{"compound": "the gas-phase ion-pair formation e⁻ + BF → B⁺ + F⁻ + e⁻", "method": "CCSD(T)//ωB97X-D3(BJ)", "remark": "not checked against measurements", "thermochemical threshold at 0 K [eV]": 12.64}
{"compound": "the gas-phase dissociative ionization e⁻ + BrF5 → BrF4 + F⁺ + 2 e⁻", "method": "PBE0-D3(BJ)//ωB97X-D3(BJ)", "remark": "not checked against measurements", "thermochemical threshold at 0 K [eV]": 19.69}
{"compound": "gas-phase dissociative electron attachment e⁻ + MoMeCl5 → MoMeCl4⁻ + Cl", "method": "B2GP-PLYP-D3(BJ)//ωB97X-D3(BJ)", "remark": "not checked against measurements", "thermochemical threshold at 0 K [eV]": -2.00}
{"compound": "gas-phase DI process e⁻ + Mg(NCO)2 → 2e⁻ + Mg(NCO)⁺ + NCO", "method": "ωB97M-V//ωB97X-D3(BJ)", "remark": "not checked against measurements", "thermochemical threshold at 0 K [eV]": 12.47}
{"compound": "gas-phase dissociative ionization e⁻ + Ir(dmae) → Ir⁺ + dmae + 2 e⁻", "system": "dmae: 2-dimethylaminoethoxo", "method": "ωB97M-V//ωB97X-D3(BJ)", "remark": "not checked against measurements; a ground state's spin is unsure", "thermochemical threshold at 0 K [eV]": 12.21}
{"compound": "the gas-phase dissociative ionization e⁻ + Si(NH2)(OMe)2 → Si(NH2)(OMe) + OCH3⁺ (rearranged) + 2 e⁻", "method": "r²SCAN-D4//ωB97X-D3(BJ)", "remark": "not checked against measurements", "thermochemical threshold at 0 K [eV]": 10.28}
{"compound": "the gas-phase dissociative electron attachment e⁻ + [CuBr]2 → CuBr⁻ + CuBr", "method": "B2GP-PLYP-D3(BJ)//ωB97X-D3(BJ)", "remark": "not checked against measurements", "thermochemical threshold at 0 K [eV]": 1.01}
{"compound": "electron-impact ion-pair formation from gas-phase LaOF giving LaO⁺ and F⁻", "method": "B2GP-PLYP-D3(BJ)//ωB97X-D3(BJ)", "remark": "not checked against measurements", "thermochemical threshold at 0 K [eV]": 7.97}
{"compound": "gas-phase dissociative electron attachment e⁻ + PMe2(NEt2) → PMe2 + NEt2⁻", "method": "PBE0-D3(BJ)//ωB97X-D3(BJ)", "remark": "not checked against measurements", "thermochemical threshold at 0 K [eV]": 2.18}
{"compound": "the gas-phase ion-pair formation e⁻ + ZnH(hmds) → ZnH⁻ + hmds⁺ (rearranged) + e⁻", "system": "hmds: bis(trimethylsilyl)amido", "method": "r²SCAN-D4//ωB97X-D3(BJ)", "remark": "not checked against measurements", "thermochemical threshold at 0 K [eV]": 8.87}
{"compound": "electron-impact ion-pair formation from gas-phase InH3(NH3) giving InH2(NH3)⁺ and H⁻", "method": "CCSD(T)//ωB97X-D3(BJ)", "remark": "not checked against measurements", "thermochemical threshold at 0 K [eV]": 8.07}
{"compound": "gas-phase EI fragmentation AlBr2 + e⁻ → [AlBr]⁺ + Br + 2e⁻", "method": "ωB97M-V//ωB97X-D3(BJ)", "remark": "not checked against measurements", "thermochemical threshold at 0 K [eV]": 11.23}